Simulation summary

Calculations on S4Se2Zr3 in P-1 with DFT (LDA) (remark: doubtful: it includes the strain energy of another functional's geometry) yield an E_f of -1.57 eV/atom.
Calculations on IrSi in Pm-3m with PW91 yield an electronic DOS in a window of about ±0.2 eV centered on the Fermi energy of 1.143 states/eV per atom and an average band velocity magnitude at E_F of 3.437 10⁵ m/s.
Calculations on Ag3Br2Cl2Cu in R-3m (at p = 3 GPa) with DFT-PBE yield an average volume per atom of 20.8 A^3/atom.
Calculations on Ag2BrI in R3m with PET-OMat-S (machine-learned potential) yield an E_f of -0.42 eV/atom.
Calculations on N4Ta3V3 in P4mm with PET-OMat-S (machine-learned potential) yield an average volume per atom of 11.1 A^3/atom.
Calculations on Ti2P4Te in P-6m2 with DFT-PBE yield an average volume per atom of 24.7 A^3/atom.
Calculations on C3GeSi3Sn in P3m1 (+0.5% [1-100] uniaxial strain) with GFN1-xTB (tight binding) yield an average volume per atom of 14.4 A^3/atom.
Calculations on silicon carbide (SiC) in Pmm2 ((010) in-plane biaxial strain of -1.2%) with GFN1-xTB (tight binding) yield an electronic DOS in a window of about ±0.2 eV centered on the Fermi energy of 0.220 states/eV per atom, a strain energy of 3.478 meV per atom and a mean in-plane stress (negative in compression) of -4.177 GPa.